Compound & Space group & Case & Functional & Wire-grid polarisation extinction ratio for 365 nm light [dB] & Transmittance of the wire-grid polariser at a wavelength of 365 nm [%] \\
\hline
3R-MoTe$_2$ & - & - & Meep, on r2SCAN with the gap of HSE06 & 46.9 & 60 \\
NaCaLa6Al12Th8Si12O20 & R-3m & - & Meep, on r2SCAN & 33.3 & 64 \\
Hf$_3$Ti$_2$Si$_3$B & No. 193 & gap: HSE06, wavelength: 365, period: 100, width: 30, height: 150 & Meep, on r2SCAN & 31.8 & 65 \\
HfIr3H & P4/mmm & - & Meep, on r2SCAN & 48.0 & 60 \\